First-principles data

We ran PBEsol on AgSbSe2 (R-3m) (on the lattice of AgAsSe2) and found that its mean NN distance is 2.712 Å and its avg. NN distance at the Sb site (6 neighbors) is 2.801 Å.

When PbHg2SeTe2 (Imm2) (at the lattice parameters of PbCd2SeTe2) is calculated with r²SCAN, the mean NN distance is 2.817 Å and the avg. NN distance at the Hg site (4 neighbors) is 2.810 Å.

We ran PBEsol on LiAu6Cd (P4/mmm) (+3% shear strain between [110] and [001]) and found that its mean NN distance is 2.808 Å, its shortest Li–X distance (X in the first shell) is 2.787 Å and its largest Li–ligand distance in the first coordination shell is 2.870 Å.

When β-silicon nitride (+3.6% biaxial (0001) strain at constant perpendicular cell length) is calculated with PBEsol, the mean NN distance is 1.771 Å, the shortest N–X distance (X in the first shell) is 1.768 Å and the largest N–ligand distance in the first coordination shell is 1.792 Å.

We ran PBE on TaWC (C2/m) (-3.6% biaxial (001) strain at constant perpendicular cell length) and found that its mean NN distance is 2.096 Å, its shortest W–X distance (X in the first shell) is 2.082 Å and its largest W–ligand distance in the first coordination shell is 2.129 Å.

We ran PBE on AgCuAl (Imm2) (+3% [001] uniaxial strain, lateral dimensions fixed) and found that its mean NN distance is 2.642 Å, its shortest Cu–X distance (X in the first shell) is 2.575 Å and its largest Cu–ligand distance in the first coordination shell is 3.298 Å.

When hafnium nitride (P6_3/mmc) (at the lattice parameters of NbN) is calculated with PBEsol, the mean NN distance is 2.189 Å and the avg. NN distance at the Hf site (6 neighbors) is 2.189 Å.

When TaSi2C3 (P3m1) (-2.4% biaxial (0001) strain at constant perpendicular cell length) is calculated with r²SCAN, the mean NN distance is 1.913 Å, the shortest Ta–X distance (X in the first shell) is 2.017 Å and the largest Ta–ligand distance in the first coordination shell is 2.138 Å.

We ran PBEsol on ScVAs2 (R-3m) (+1.6% biaxial strain in the (0001) plane, other dimensions held) and found that its mean NN distance is 2.602 Å, its shortest V–X distance (X in the first shell) is 2.565 Å and its largest V–ligand distance in the first coordination shell is 2.565 Å.

When ordered Ga0.5Al0.5N (P3m1) (+1% biaxial (0001) strain at constant perpendicular cell length) is calculated with PBEsol, the mean NN distance is 1.923 Å, the shortest Ga–X distance (X in the first shell) is 1.944 Å and the largest Ga–ligand distance in the first coordination shell is 1.973 Å.

We ran PBEsol on ordered Pd2Si0.5Ge0.5 (P-6m2) (at the lattice parameters of Co4SiGe) and found that its mean NN distance is 2.308 Å and its mean radius of the first coordination shell around the palladium site is 2.504 Å.

We ran PBEsol on Au2AgSn (P-6m2) (remark: doubtful) and found that its mean NN distance is 2.767 Å and its c is 5.553 Å.